Simulation summary

rev-vdW-DF2 gives the band of the antisymmetric C-H stretch of CH3 bonded to N (the lower in wavenumber of 2 such; 4 modes per cell) at the reacting site after the step O-H* + Hf(NEtMe)4 → O-Hf(NEtMe)3* + HNEtMe on Si(100)-(2×1), with one OH and one H on each dimer, and every OH on the same side of the row (1.2 nm² cell) (remark: the product may have lower forms) a mean length of the stretching bonds of 1.109 Å. r2SCAN+rVV10 gives the band of the symmetric C-H stretch of CH3 bonded to Si (12 modes per cell) on α-cristobalite SiO2(101) with OSi(CH3)3 and OH surface densities of 2.4 and 2.4 nm⁻², respectively (slab model with a cell area of 1.6 nm²) (remark: one of several forms of this termination) a mean length of the stretching bonds of 1.094 Å and a Cartesian force constant between the bond's two atoms (along the bond) of 30.1 eV/Å².